{"formula": "amorphous SiO₂ surface with an OH density of 4.1 nm⁻²", "case": "reaction O-H* + PH2(tBu) → O-PH2* + isobutane (PH2(tBu) = (tert-butyl)phosphine), 1.45 nm² cell", "xc": "r2SCAN+rVV10", "remark": "one patch of a glass that a learned potential made; the slab has a lower form", "length of the new P-O bond in the product [Å]": 1.64}